Computed values

* Ca₂PtAs₂, film, in (001) orientation,, thickness: approx. 10 Å, indexing: ordered cell: PBEsol electron work function 4.3 eV
* PdGeS (Pca2₁): optB86b-vdW theoretical gap between the highest occupied and lowest unoccupied levels 0.092 eV
* GeSi₅C₂ (P3m1), N at the C position (next to 4 Si), 1 in every 8 substituted: r2SCAN DOS near EF (about ±0.4 eV) 0.178 states/eV per atom
* Ru₂RhCoAl₄ (R3m), (112̄0) facet, 10.4 Å thin film: LDA (remark: doubtful: it includes the strain energy of another functional's geometry) surface energy per unit area 2.6 J/m²